crystal	space group	functional	energy relative to the competing phase assemblage in the random-phase approximation [meV/atom]
Sn₂Ta	#70	the RPA on the rivals' mixture (on r2SCAN's orbitals)	-89
In₄AgBa	#63	the RPA on the rivals' mixture (on r2SCAN's orbitals)	36
Hf₄AlN₃	#194	the RPA on the rivals' mixture (on r2SCAN's orbitals)	7
BiAs	R3m	the RPA on the rivals' mixture (on r2SCAN's orbitals)	-19
Ruddlesden-Popper Ti₂Ca₃O₇	-	the RPA on the rivals' mixture (on r2SCAN's orbitals)	7
LaPbCsF₆	#143	the RPA on the rivals' mixture (on r2SCAN's orbitals)	19
Mg2SeS	R-3m	the RPA on the rivals' mixture (on r2SCAN's orbitals)	11
Be₁₃Mg	#226	the RPA on the rivals' mixture (on r2SCAN's orbitals)	-3
antiperovskite Li3OBr	Pm-3m	the RPA on the rivals' mixture (on r2SCAN's orbitals)	34
Hf3AlB8	P6/mmm	the RPA on the rivals' mixture (on r2SCAN's orbitals)	46
YTa2N4	Cmcm	the RPA on the rivals' mixture (on r2SCAN's orbitals)	-105
Ca4PtO6	R-3c	the RPA on the rivals' mixture (on r2SCAN's orbitals)	13